compound	space group	system	method	total magnetic moment per atom [μ_B/atom]
MnAl	P4/mmm, #123	uniaxially strained by +1.5% along [110]	PBEsol+SOC	1.13